product complex for the gas-phase ligand-exchange reaction HfH<sub>3</sub>(CH<sub>3</sub>O) + SiH<sub>4</sub> → HfH<sub>4</sub> + SiH<sub>3</sub>OCH<sub>3</sub>, singlet spin state / ωB97M-V//ωB97X-D3(BJ) (remark: not checked against measurements) / H<sub>rel</sub> (298 K, separated reactants as zero): 59.5 kJ mol⁻¹
P_Ge near the GeO<sub>2</sub>/Ge(001) interface, 3.6 Å deep in Ge, measured from interface 1 / HSE06 (remark: one site in one model; a metastable level; this method missed its lab check) / +1/0 trap level above the germanium valence band edge: 0.61 eV / 0/-1 trap level above the germanium valence band edge: 0.47 eV
gas-phase dissociative ionization e⁻ + CoCp(OH2) → Co(OH2)⁺ + Cp + 2 e⁻ / CCSD(T)//ωB97X-D3(BJ) (remark: not checked against measurements; some of this molecule's thresholds have a large triples correction) / reaction threshold energy from thermochemistry at 0 K: 10.04 eV
layered hexagonal phase of AlN with an yttrium cation fraction of 33.3%, constrained to stay flat, on a wurtzite-phase (0001) template at +1% epitaxial strain, single quasirandom Al<sub>32</sub>Y<sub>16</sub>N<sub>48</sub> supercell / r²SCAN+rVV10 (remark: not checked against measurements) / ΔE vs. wurtzite film: 283.6 meV per formula unit
the reaction Al(hfac)(CH3)2* → Al(hfac)(CH3)* + CH3* on Rh(100), hfac: hexafluoroacetylacetonate / harmonic transition-state theory on RPBE//rev-vdW-DF2 (remark: the reactant is unbound in this method, so this means little) / lg(k<sub>fwd</sub>/s⁻¹) at 200 °C: 12.7 / lg(k<sub>fwd</sub>/s⁻¹) at 300 °C: 12.8 / lg(k<sub>fwd</sub>/s⁻¹) at 400 °C: 12.8
the reaction Al(N(CH3)2)Cl2* → Al(N(CH3)2)Cl* + Cl* on Al/Ru-terminated RuAl(110) / harmonic transition-state theory on r²SCAN+rVV10//rev-vdW-DF2 (remark: the same calculation in rev-vdW-DF2 missed its lab check on barriers; the slab's lower magnetic state isn't used) / lg(k<sub>fwd</sub>/s⁻¹) at 200 °C: 9.3 / lg(k<sub>fwd</sub>/s⁻¹) at 300 °C: 10.0 / lg(k<sub>fwd</sub>/s⁻¹) at 400 °C: 10.4 / log10 of the reverse rate constant in s⁻¹ at 300 °C, per site at unit coverages: 11.7 / base-10 logarithm of the reactive sticking coefficient at 300 °C: 0.0
gas-phase protolysis Cu(P(CH3)3)(acac) + HCOOH → Cu(P(CH3)3)(HCOO) + Hacac, Hacac: acetylacetone (enol), acac: acetylacetonate / ωB97M-V//ωB97X-D3(BJ) (remark: this method missed its lab check on transition metals' reaction enthalpies) / Δ<sub>r</sub>H(298 K): 7.1 kJ mol⁻¹ / Gibbs free energy of the products relative to the reactants at 100 °C and 1 bar: -1.0 kJ mol⁻¹ / Gibbs free energy of the products relative to the reactants at 200 °C and 1 bar: -3.2 kJ mol⁻¹ / Gibbs free energy of the products relative to the reactants at 300 °C and 1 bar: -5.4 kJ mol⁻¹ / Gibbs free energy of the products relative to the reactants at 400 °C and 1 bar: -7.6 kJ mol⁻¹
Ru (ruthenium) (space group P6<sub>3</sub>/mmc), fully relaxed (11-20)[0001] shear deformation / r2SCAN / G (small strain): 199 GPa
Nb diffusion along the Σ17 (530)[001] symmetric tilt grain boundary in bcc Mo / PBEsol (remark: the same calculation in r2SCAN missed its lab check) / relative energy of substitutional Nb, referenced to the most stable Nb state there: 0.00 eV / energy difference between the substitutional Nb–vacancy pair on Mo sites and the most stable state of Nb there: 1.30 eV / interstitial or interstitialcy Nb defect energy, with the most stable Nb state there as zero: 1.63 eV
zinc-blende gallium arsenide, Pt replacing Ga, q = +1, S = 1, approx. Cs point group / HSE06 (remark: the ground state is unsure; sensitive to the k-mesh) / total net spin on arsenic atoms: 1.08 electrons / total net spin on gallium atoms: 0.31 electrons / total net spin on platinum atoms: 0.61 electrons
O vacancy near the interface of Hf<sub>0.5</sub>Zr<sub>0.5</sub>O<sub>2</sub>/SiO<sub>2</sub> on Si(001), 2.6 Å into the amorphous SiO2 from interface 4, the lower (001) face of Si against SiO2, at a site bonded to 2 Si, Fermi level at the VBM of Si, against O2 molecules / HSE06 (remark: one site in one model; not converged with the cell's size; not checked against measurements) / defect formation energy in charge state +1: 6.55 eV
MoN (molybdenum mononitride) (space group Pnma), diffusion of interstitial F, along the [010] axis of maximum diffusivity / PBEsol + harmonic transition-state theory on rescaled r²SCAN geometries and vibrations (remark: not checked against measurements; the small cell strains the saddle, raising its energy; most of the impurity would be trapped at vacancies, so a measured diffusivity would be lower) / log₁₀ D (D in m²/s) at 100 °C: -30.5 / log₁₀ D (D in m²/s) at 400 °C: -19.8 / log₁₀ D (D in m²/s) at 800 °C: -14.8 / diffusion E<sub>a</sub> (local Arrhenius slope, 400 °C): 1.79 eV / log₁₀ of the diffusivity prefactor in m²/s at 400 °C: -6.4
HfF4(100) with one added HfF4 unit, reaction Hf(OCH3)4* → Hf(OCH3)4(g) at the added Hf atom (originally bonded to 6 F), 1.52 nm² cell / rev-vdW-DF2//r²SCAN+rVV10 (remark: not checked against measurements) / energy change on desorption of the etch product: 2.39 eV
single Na adatom on suspended single-layer 1H-MoS<sub>2</sub> containing one S vacancy in its upper face, at 2% biaxial tension, at the site where it settles coming from above / r²SCAN+rVV10 / shortest Na-S distance: 3.13 Å
the gas-phase abstraction RhH(CO)4 + O → Rh(CO)4 + OH / r²SCAN-D4//ωB97X-D3(BJ) (remark: the same calculation in ωB97M-V missed its lab check on activation energies; a lower saddle may exist) / ΔH‡(298 K) relative to separated reactants on the triplet surface: -14.0 kJ mol⁻¹
bilayer of GaSe-type GaInS2 (S-In-Ga-S from the bottom) on SnSe2 sliding from AbC AccA to AbC BaaB stacking, stacking written from the bottom layer up, anion sites capitalized, lattice mismatch fully accommodated by strain / r²SCAN+rVV10 (remark: not checked against measurements) / interlayer binding energy (in AbC AccA stacking): 15.45 meV/Å² / sliding barrier out of AbC AccA stacking: 16.91 meV per unit cell / areal sliding barrier from AbC AccA stacking: 1.382 meV/Å^2 / sliding energy barrier per cell from AbC BaaB stacking: 11.12 meV per unit cell
gas-phase formation of TiH<sub>4</sub> and HCl from TiH<sub>3</sub>Cl and H<sub>2</sub> by protonolysis / collision-limit rate theory on CCSD(T)//ωB97X-D3(BJ) (remark: the same calculation in ωB97M-V missed its lab check on rates; no saddle was found, and the real rate may be far lower) / log10 of the upper-bound bimolecular rate constant in cm³/(molecule·s) at 100 °C (high-pressure limit): -38.3 / log10 of the upper-bound bimolecular rate constant in cm³/(molecule·s) at 200 °C (high-pressure limit): -32.1 / log10 of the upper-bound bimolecular rate constant in cm³/(molecule·s) at 300 °C (high-pressure limit): -28.0 / log10 of the upper-bound bimolecular rate constant in cm³/(molecule·s) at 400 °C (high-pressure limit): -25.1
oxygen interstitial near the heterointerface of an amorphous HfO<sub>2</sub> film on amorphous InGaZn<sub>4</sub>O<sub>7</sub>, 0.5 Å inside a-InGaZn<sub>4</sub>O<sub>7</sub> from interface 1, coordinated by 2 O (q = +2) or by 2 Hf and 1 Zn (q = -2) / HISS (remark: one site in one model; a metastable level in HSE06; the defect moves or rebonds away from this site; the same calculation in HSE06 missed its lab check) / 0/-1 trap level above the valence band edge of amorphous InGaZn<sub>4</sub>O<sub>7</sub>: 2.88 eV
Si (silicon) (space group Fd-3m), Ru substituting for Si at an undissociated 60° dislocation, Burgers vector 1/2⟨110⟩, line along ⟨110⟩, glide plane (111), core structure: glide set, with a 5/7 ring and its core atoms paired along the line, one defect per 15.4 Å of line / r2SCAN (remark: this method missed its lab check) / binding energy to the dislocation (positive = attractive) at a Fermi level 0.21 eV above the VBM: 0.65 eV / binding energy to the dislocation (positive = attractive) at a Fermi level 0.34 eV above the VBM: 0.65 eV
c-boron nitride, O–Si complex (O<sub>N</sub>–Si<sub>B</sub>), charge +1, spin 1/2, about Cs symmetry, nucleus: Si with 1 O at 1.66 Å and 3 N at 1.69 to 1.75 Å, part of the defect, 2.54 Å from the atom with the most spin / DD-PBE0 on HSE06 geometries (remark: this charge is never the stable one; the isotropic part lacks core polarization) / ²⁹Si isotropic hyperfine coupling constant: -120 MHz / ²⁹Si anisotropic hyperfine parameter b (with A∥ = a + 2b): -19.2 MHz
the reaction SiH3N(CH3)2* → SiH2N(CH3)2* + H* on Co/Si-terminated CoSi(100) precovered with 3.2 Me-amd per nm², 1.56 nm² cell, Me-amd: N,N'-dimethylacetamidinate / harmonic transition-state theory on RPBE//rev-vdW-DF2 (remark: it may split as it lands; the layer has a lower arrangement that the search missed; may be too fast, as any rise to the separated fragments isn't counted; the reactant is unbound in this method, so this means little) / lg(k<sub>fwd</sub>/s⁻¹) at 200 °C: 10.7 / lg(k<sub>fwd</sub>/s⁻¹) at 300 °C: 11.1 / lg(k<sub>fwd</sub>/s⁻¹) at 400 °C: 11.5
monoclinic zirconia, N–Y complex (N<sub>O</sub>–Y<sub>Zr</sub>), charge +1, spin 1/2, on the O site with 3 Zr at a mean 2.09 Å, about C1 symmetry, nucleus: Zr with 7 O at 2.07 to 2.32 Å, 3.19 Å from the atom with the most spin / r²SCAN on HSE06 geometries / ⁹¹Zr nuclear quadrupole coupling constant (NQCC): -46.2 MHz / net spin within the atom's Voronoi cell: 0.007 electrons
a-SiOC (9 at.% C, H-free, Si<sub>42</sub>C<sub>10</sub>O<sub>64</sub> supercell), reaction Si-C + H2S → Si-SH + H-C of one molecule with one Si-C bond, FS, typical bond of 1.93 Å, Si bonded to 2 O and 2 C, leaving C to 4 Si at 108°, 111° and 127° to it / r²SCAN+rVV10 (remark: the glass is a bond-switching model) / Bader charge on the attacked Si atom: 2.99 e / AIM charge on the departing carbon atom: -2.12 e / net Bader charge on the reacting molecule's S: -0.61 e / QTAIM charge of the transferred H atom: 0.05 e
gas-phase reaction Ru(C2H5)Cp(CO)2 + Si(CH3)(OSiH3)3 → Ru(C2H5)(CH3)(CO)2 + Si(OSiH3)3(cyclo[CHCHCHCHCH]), second reactant: a molecular model of a methyl; surface modeled: a low-k organosilicate / ωB97X-V / new Ru–C bond length in the first product: 2.07 Å / Mayer bond order of the new Ru-C bond in the first product: 1.06 / Hirshfeld atomic charge of ruthenium in product 1: 0.33 e
amorphous gallium zinc oxide with an atomic Ga:Zn ratio of 1:2, Zn atom (bonded to 4 O; 3.69 Å from the defect) at interstitial H (charge -1; as H on metal; nearest metals Ga at 1.5 Å, Ga at 2.6 Å, Zn at 2.9 Å, Zn at 3.0 Å and Ga at 3.1 Å) / HSE06 on r²SCAN geometries (remark: such values missed their lab check; a learned potential made the glass; usually not the lowest form at this charge; includes a lasting rearrangement of the glass; the sign means little, as η is near 1) / C_Q (e²qQ/h) of ⁶⁷Zn: -17.4 MHz
aqueous AlF<sub>2</sub>(H<sub>2</sub>O)-OAl(OH)<sub>2</sub>(H<sub>2</sub>O) + HCl reaction (Al–O cleavage, Al<sub>2</sub>O<sub>3</sub> cluster model), explicit solvation by 3 extra waters, 1 molar etchant in preassociated form, bond from metal to entering group formed first / ωB97M-V/SMD//B3LYP-D4 (remark: this method missed its lab check; includes the metal's uptake of water; the metal may hold too few waters; forms with a further bridge, which can be much lower, were left out) / G(reactant complex) − G(separated reactants) at 25 °C: -58.8 kJ mol⁻¹ / Gibbs free energy of the first transition state (Al-Cl bond formation) relative to the separated reactants at 25 °C: -33.2 kJ mol⁻¹ / ΔG(separated reactants → intermediate) at 25 °C, with the bond still intact and a new ligand other than water on the metal: -46.0 kJ mol⁻¹ / product-complex free energy at 25 °C, referenced to the free reactants: -32.2 kJ mol⁻¹
otherwise clean Ge(001)-(2×1) surface, reaction Si2H5* → SiH2* + SiH3* (decomposition of an adsorbed fragment; the group's SiH3 moves to a surface Ge atom that is three or more bonds from its site, and its Si atom bonds to a surface Ge atom that is two bonds from its site) at the two atoms of one dimer (Ge-Si2H5 and Ge-H), 2.56 nm² simulation cell / RPBE//r²SCAN+rVV10 (remark: r2SCAN+rVV10 missed its lab check on barriers; a higher saddle may lie on the way; a lower path may exist; a state with two lone dangling bonds may have a lower, spin-polarized form; other bonds change too; the reference surface relaxed to a lower form) / E<sub>a</sub>: 2.24 eV / activation energy for the back reaction: 1.77 eV
parallel bilayer of MgBr2 on GaSe in AbbA AbC stacking, stacking written from the bottom layer up, anion sites capitalized, lattice mismatch fully accommodated by strain / HSE06-D3(BJ) on r²SCAN+rVV10 geometries (remark: not checked against measurements; sensitive to the layer spacing, which this method didn't relax) / E<sub>rel</sub> vs. AbbA BcA stacking: 80.01 meV per unit cell
monoclinic hafnium oxide (space group P2<sub>1</sub>/c), S–Sn complex (S<sub>O</sub>–Sn<sub>Hf</sub>), q = -1, S = 1/2, 3-fold coordinated O site with a mean Hf–O distance of 2.08 Å, approximate C1 symmetry / HSE06 (remark: this charge is never the stable one) / total net spin on hafnium atoms: 0.10 electrons / total net spin on oxygen atoms: 0.39 electrons / total net spin on sulfur atoms: 0.15 electrons / total net spin on tin atoms: 0.35 electrons
aqueous conversion of [Zr(H3SiO4)2(H2O)6]²⁺ (dodecahedral, singlet, ligand bound by 2 O, protonated at O ×6) to [Zr(H3SiO4)2(H2O)5]²⁺ (capped octahedral, singlet, ligand bound by 2 O, protonated at O ×6), balanced by liquid water; ligand, in any protonation state: silicate / PBE0-D3(BJ)/SMD//B3LYP-D4 with no outer waters (remark: not checked against measurements) / ΔG° at 25 °C: -19.9 kJ mol⁻¹
intermetallic Ni<sub>2</sub>Al<sub>3</sub> (space group P-3m1), Ca diffusion via vacancies, Al sublattice, paired with V_Al, rich limits at the elemental references or the onset of spontaneous vacancy formation, other compounds not considered / optB86b-vdW on r²SCAN geometries (remark: the same calculation in r2SCAN missed its lab check; diffusion in real samples may be far faster) / activation energy of diffusion with equilibrium vacancies, Ni-rich: 2.39 eV / activation energy of diffusion with equilibrium vacancies, Al-rich: 3.42 eV
Zr atom dissolved interstitially in amorphous Ti<sub>42</sub>Si<sub>8</sub>N<sub>50</sub>, relaxation started from the biggest holes in the network, averaged over sites / r2SCAN (remark: a learned potential made the glass) / Zr Bader charge in the transition state for the lowest-barrier migration hop: 1.99 e / Bader volume of Zr at the transition state of the easiest hop: 12.8 Å3 / local magnetic moment of Zr at the transition state of the lowest-barrier jump: 0 Bohr magnetons / minimum Zr–neighbour separation at the saddle point of the most facile hop: 2.06 Å